Simulation summary

Fm-3m Ag(100) on Im-3 IrAs3(100); r2SCAN+rVV10; smallest cross-interface atomic separation 2.55 angstrom; potential step due to the interface dipole -0.75 eV
PdAs2(100) on a tetragonal BaTiO3(210) substrate; r2SCAN+rVV10; smallest cross-interface atomic separation 1.83 angstrom; potential step due to the interface dipole 1.74 eV
Ru(10-10) on a CuBS2(110) substrate; r2SCAN+rVV10; smallest cross-interface atomic separation 2.04 angstrom; potential step due to the interface dipole 0.27 eV
WO3(001) on a NiSi3P4(100) substrate; r2SCAN+rVV10; smallest cross-interface atomic separation 1.59 angstrom; potential step due to the interface dipole 1.09 eV